YRh₃O₆ (space group Cmmm), (001) facet, Rh₂O₂-terminated, with YRhO₄ beneath by r2SCAN → E_vac − EF 4.13 eV
Fe₇Co (space group Immm), (001) facet, terminated by 2 Fe, with FeCo beneath by r2SCAN → E_vac − EF 4.86 eV